With r²SCAN, we obtain for Sb substituting for Cu at an extrinsic stacking fault (ESF) on (111) in copper [No. 225] a Bader charge of Sb (on the site nearest the fault plane) of 0.08 e, a distance from Sb to its nearest atom (on the site nearest the fault plane) of 2.606 Å, a Bader charge of Sb (far from the fault) of 0.08 e, a distance from Sb to its nearest atom (far from the fault) of 2.607 Å and a relaxation volume (far from the fault) of 11.6 Å³.
Calculations on antimony on a ruthenium site at a coherent twin boundary (CTB) on (10-11) in elemental ruthenium [No. 194] with r²SCAN yield a Bader charge of Sb (on the tighter site in the fault plane) of 0.41 e, a distance from Sb to its nearest atom (on the tighter site in the fault plane) of 2.608 Å, a Bader charge of Sb (far from the fault) of 0.42 e, a distance from Sb to its nearest atom (far from the fault) of 2.71 Å and a relaxation volume (far from the fault) of 6.0 Å³.
Calculations on one Sb atom on suspended single-layer 1H-WSe2 with a pair of neighbouring V_Se in the upper face (where it lands from below) with r2SCAN+rVV10 yield a Bader charge of Sb of 0.04 e, a Hirshfeld moment of Sb of 2.69 μB, a net spin moment of 3 μB and a shortest Sb-Se distance of 3.69 Å.
With r2SCAN+rVV10, we obtain for one Sb adatom on free-standing monolayer 1T-PtSe2 with one Pt vacancy (where it lands from above) a Bader charge of Sb of 0.53 e, a Hirshfeld moment of Sb of 0.52 μB, a net spin moment of 1 μB and a shortest Sb-Se distance of 2.56 Å.
With r²SCAN, we obtain for Sb on N's site at the inversion domain boundary of the type IDB* on (10-10) in GaN [P63mc] (charge 0) a Bader charge of Sb (on the site nearest the fault plane) of -0.76 e, a distance from Sb to its nearest atom (on the site nearest the fault plane) of 2.353 Å, a Bader charge of Sb (far from the fault) of -0.70 e, a distance from Sb to its nearest atom (far from the fault) of 2.366 Å and a relaxation volume (far from the fault) of 24.5 Å³.
With r2SCAN+rVV10, we obtain for single Sb atom on free-standing monolayer 1H-MoSe2 with a V_MoSe6 vacancy complex (one Mo and its six Se neighbours missing) (where it lands) a Bader charge of Sb of -0.44 e, a Hirshfeld moment of Sb of 0.02 μB, a net spin moment of 1 μB and a shortest Sb-Mo distance of 2.96 Å.
Calculations on antimony replacing nitrogen in beta-trisilicon tetranitride (charge -2, on the N site with 3 Si at 1.73 to 1.74 Å, atom: Sb with 5 Si at 2.37 to 2.99 Å and 4 N at 2.71 to 2.99 Å, part of the defect) with r²SCAN yield a Bader charge of Sb (ground state) of -0.12 e.
With r2SCAN+rVV10, we obtain for Sb adatom on substrate-free graphene with a V_2 (divacancy) defect (where it lands) a Bader charge of Sb of 1.28 e, a Hirshfeld moment of Sb of 0.01 μB, a net spin moment of 1 μB and a shortest Sb-C distance of 2.18 Å.
Calculations on Sb adatom on free-standing O-doped 1H-MoS2 monolayer (one upper-face S replaced by O) (where it lands from below) with r2SCAN+rVV10 yield a Bader charge of Sb of 0.31 e, a Hirshfeld moment of Sb of 0.86 μB, a net spin moment of 1 μB and a shortest Sb-S distance of 2.37 Å.